Calculated properties

formula, method, work of separation [J/m²], shortest distance across [Å], contact potential [eV]
Ti5Si4 (001) (P41212)/Au (100) (Fm-3m) interface, r²SCAN+rVV10, 3.15, 2.40, -0.778